Computed values

When LaOI2 [No. 12] is calculated with r²SCAN+rVV10, the cell volume per atom is 30.4 Å3/atom.
We ran r²SCAN+D4 on SbCl5 (antimony pentachloride) [No. 194] and found that its lattice energy (E_latt) is 55.5 kJ/mol.
When FeAl3Si2 [I-42m] is calculated with DFT (r2SCAN), the net magnetization is 0.00 μB per atom.
We ran DFT (r2SCAN) on ScAl3CO4 [R3m] and found that its ρ_calc is 3.44 g/cc, its energy above the convex hull of competing phases is 193 meV per atom and its cohesive energy (E_coh) is 6.26 eV per atom.
We ran DFT (r2SCAN) on CuGa5S4 [I-4] and found that its net magnetization is 0.00 μB per atom.
When Sc2MnFe2Co [No. 12] is calculated with DFT (r2SCAN), the energy difference ΔE = E(AFM) − E(FM) with both states in the same structure is 65.6 meV per magnetic atom, the change in E_AFM − E_FM per 1% volume expansion is 0.76 meV per magnetic atom, the excess volume ΔV/V of the FM configuration over the antiparallel configuration is 0.78 % and the ratio of local moment magnitudes in the ferromagnetic state to those in the antiferromagnetic state is 1.12.
When NaAl2F7 [No. 63] is calculated with DFT (r2SCAN), the net magnetization is 0.00 μB per atom.
We ran r²SCAN+rVV10 on ScIBr [No. 186] (remark: the magnetic order is undecided) and found that its net magnetization is 0.00 μB per atom.